Calculated properties

Within B3LYP-D4/C-PCM with no outer waters, [Zr(C₃H₃O₄)(OH)(H₂O)₅]²⁺(aq) (dodecahedral, singlet, ligand bound by 2 carboxyl O, protonated at carboxyl O; ligand, in any protonation state: malonate) is found to have a length of the shortest bond between Zr and a carboxyl O of the ligand of 2.092 Å, a greatest interatomic distance between zirconium and a carboxyl oxygen bonded to it of 2.337 Å, a bond length R(Zr–OH) of 1.981 Å, a r_min(Zr–O_water) of 2.268 Å and a maximum Zr–O(water) bond length of 2.326 Å.